Simulation summary

With r2SCAN+rVV10, we obtain for a free-standing (100) film of 6 cation layers cut from antipolar orthorhombic (Pbca) ZrO2 (indexed on a 10.1 × 5.3 × 5.1 Å cell, at -3% biaxial strain, bare) (remark: not checked against measurements; it may have no barrier to the lower form; only metastable) an average M–O_2c bond length at the lower-vacuum-level surface of 2.02 Å, a mean net Bader charge of O with 2 nearest-neighbor cations at the face with the lower E_vac of -1.27 e, an average M–O_3c bond length at the lower-vacuum-level surface of 2.10 Å, a mean net Bader charge of O with 3 nearest-neighbor cations at the face with the lower E_vac of -1.33 e, an average M–O_4c bond length at the lower-vacuum-level surface of 2.20 Å and a mean net Bader charge of O with 4 nearest-neighbor cations at the face with the lower E_vac of -1.34 e.
With r2SCAN+rVV10, we obtain for a substrate-free film of 6 cation layers cut parallel to (001) from crystalline GeO₂ of the α-PbO₂ structure type (Pbcn) (indexed on a 4.3 × 5.3 × 4.8 Å cell, 2×1 cell, with 2 H2O taken up on each face per 46 Å² cell) (remark: not checked against measurements) an average bond length of 2-fold coordinated surface O of 1.81 Å, a ⟨q_Bader⟩ of surface O_2c of -1.24 e, an average bond length of 3-fold coordinated surface O of 1.93 Å, a ⟨q_Bader⟩ of surface O_3c of -1.28 e, a mean cation–OH bond distance for 1-fold coordinated OH at the surface of 1.83 Å and a ⟨q_Bader⟩ of μ_1-OH at the surface of -0.62 e.
Calculations on a freestanding (011)-oriented nonpolar Pbcn Hf₀.₅Zr₀.₅O₂ thin film with a thickness of 8 cation layers (indexed on a 4.9 × 5.7 × 5.2 Å cell, Hf and Zr in alternate planes, with 2 H2O taken up on each face per 38 Å² cell) with r2SCAN+rVV10 (remark: not checked against measurements; it may have no barrier to the lower form; sensitive to the arrangement of H; only metastable) yield a mean cation–O bond length for 2-coordinate O on the higher-vacuum-level side of 2.00 Å, an average partial charge (Bader) of O with cation coordination number 2 at the higher-vacuum-level termination of -1.29 e, a mean cation–O bond length for 3-coordinate O on the higher-vacuum-level side of 2.10 Å, an average partial charge (Bader) of O with cation coordination number 3 at the higher-vacuum-level termination of -1.32 e, a mean bond length of OH with 1 nearest-neighbour cation at the face of higher vacuum energy of 2.00 Å and a mean q_Bader of OH bound to 1 cation (face with higher E_vac) of -0.66 e.
Calculations on a free-standing HfO₂ slab (parent phase: tetragonal P42/nmc, orientation: (100), cation layers: 8) (indexed on a 3.6 × 3.6 × 5.2 Å cell, 2×1 cell, bare) with r2SCAN+rVV10 (remark: not checked against measurements; it may have no barrier to the lower form; only metastable) yield an average M–O_2c bond length at the lower-vacuum-level surface of 2.05 Å, a mean net Bader charge of O with 2 nearest-neighbor cations at the face with the lower E_vac of -1.26 e, an average M–O_3c bond length at the lower-vacuum-level surface of 2.15 Å and a mean net Bader charge of O with 3 nearest-neighbor cations at the face with the lower E_vac of -1.31 e.